Simulation summary

Formula & Space group & Case & Method & Remark & Result \\
\hline
pristine Mo(110) & - & S atom (bonded to 4 Mo of the surface) of reacted SOCl2 (split into S (on Mo), O (on Mo) and 2 × Cl (on Mo)), adsorption density 0.89 nm⁻² & RPBE ΔSCF on r2SCAN+rVV10 geometries & other products may be lower & core-level S 2p3/2 binding energy (from the Fermi level, calibrated to one measured line) 161.70 eV \\
near-interfacial V_O center in the Al$_{2}$O$_{3}$ (amorphous)/β-Ga$_{2}$O$_{3}$($\bar{2}$01) stack & - & 3.1 Å into the β-Ga2O3 from interface 2, at a site bonded to 3 Ga & HSE & one site in one model & net spin moment (charge state +2) 0.00 μB; shortest distance across the vacancy, Ga-Ga (charge state +2) 3.38 Å \\
cubic BAs & F$\bar{4}$3m, cubic & hydrogen incorporated on the arsenic sublattice, 1×10²⁰ cm⁻³ neutral defects, H displaced from the lattice site after relaxation & HSE06 (partly with r2SCAN force constants) + T-matrix and Boltzmann transport & the same calculation in r2SCAN missed its lab check; from a small supercell, whose images affect the defect strongly & lattice thermal conductivity at 300 K (free paths limited by boundaries to 20 nm) 16.1 W/(m K); lattice thermal conductivity at 300 K (free paths limited by boundaries to 100 nm) 33.9 W/(m K); lattice thermal conductivity at 300 K (free paths limited by boundaries to 1000 nm) 54.8 W/(m K) \\
La$_{3}$TlC & Pm$\bar{3}$m, cubic & after r2SCAN structural relaxation & LAK + Boltzmann transport with a constant mean free path & the same calculation in r2SCAN missed its lab check & ordinary weak-field Hall coefficient at 295 K (negative if electron-like) 7.42 ×10⁻¹⁰ m³/C \\
first intermediate in the aqueous cleavage of the Sc-O bond of Sc(OH)2(H2O)-OSc(OH)2(H2O) (a cluster model of Sc2O3) by H2O2 (keeping its O-O bond) & - & 3 further explicit waters, etchant at 1 mol/L, a path on which the metal first binds the new group; at this point: with the bond whole and a new group other than water on the metal & ωB97M-V/SMD//B3LYP-D4 & - & Sc-O Wiberg bond order (bond to the leaving group) 0.39; intrinsic atomic orbital charge on the central Sc 1.35 e; intrinsic atomic orbital charge on the leaving O -0.84 e \\
bare Cu(111) surface & - & 1-octanethiol adsorbed, surface cell area 1.48 nm² & r2SCAN+rVV10 & - & change in the cell's dipole moment on adsorption (positive if its positive end points outward) 0.73 e Å; change in work function on adsorption -0.90 eV; zero-point correction to the adsorption energy -0.04 eV; harmonic entropy of adsorption (250 °C, 1 bar) -211 J/(mol K) \\
electron-induced loss of a singly charged hydrogen cation from gas-phase MnH$_{2}$ leaving neutral MnH and 2 free electrons & - & - & ωB97M-V//ωB97X-D3(BJ) & not checked against measurements; a ground state's spin is unsure & thermochemical threshold energy at 0 K 16.52 eV \\
fluorinated m-HfO$_{2}$($\bar{1}$11) with 18.3 F/nm² & - & reaction Hf* + 4 F* + Zn(C2H5)2(g) → Hf vacancy + HfF3(C2H5)(g) + ZnF(C2H5)(g) at a top Hf atom (originally bonded to already come out onto the surface, 6.3 Å from its site, and has 6 F), surface: rebuilt, cell area: 1.31 nm² & RPBE//r2SCAN+rVV10 & r2SCAN+rVV10 missed its lab check on which materials etch; the surface has many rebuilt forms, and lower ones may exist; the surface is metastable, as it has a lower form & overall reaction energy per atom removed 2.07 eV \\
interstitial F in non-crystalline In-Ga oxide of metal ratio In:Ga = 1:5 & - & site of a twofold-coordinated fluoride anion at charge -1, F–In distances of 2.15 and 2.30 Å, Fermi energy at the conduction band edge, with respect to ½F$_{2}$ & r²SCAN & a learned potential made the glass; not checked against measurements; one site in one model & formation energy (charge -1) -2.96 eV \\
O vacancy near the amorphous HfO$_{2}$/amorphous InGaZnO$_{4}$ interface & - & at a depth of 2.8 Å in amorphous InGaZnO$_{4}$ from interface 2, with 1 Ga, 2 In and 1 Zn nearest neighbors & HSE & one site in one model; one charge is only metastable; the glass itself may hold the carrier; the defect moves or rebonds away from this site; not converged with the cell's size; a lower structure may be missing; this method missed its lab check & transition level above valence band of amorphous InGaZnO4 (+2/0) 3.16 eV; transition level below conduction band of amorphous InGaZnO4 (+2/0) -0.53 eV; transition level above valence band of amorphous HfO2 (+2/0) 2.62 eV; transition level below conduction band of amorphous HfO2 (+2/0) 2.94 eV \\
gas-phase dissociative ionization e⁻ + GeF4(OMe2) → GeF3(OMe2) + F⁺ + 2 e⁻ & - & - & B2GP-PLYP-D3(BJ)//ωB97X-D3(BJ) & not checked against measurements & thermochemical threshold energy at 0 K 22.63 eV \\
diamond cubic Si & Fd-3m & Ge on Si's site next to interstitial Cl, charge +1, C1 symmetry, atom: the defect's Cl, with 2 Si as neighbours & r²SCAN & may depend on the cell's size and k-points & bond angle Si-Cl-Si 135 degrees \\